## bare, unpassivated (110) NiAl, C atom (in a molecule with no bond to the surface; bonded to H, 2 C and Ru; one of 8 alike) of intact adsorbed Ru(EtCp)2, at a coverage of 1.08/nm²
RPBE ΔSCF on r2SCAN+rVV10 geometries results
remark: its lab check passed, but had no case like this; the hole is probably overscreened in this small cell
C 1s core-level binding energy relative to EF (calibrated against one experimental peak): 284.26 eV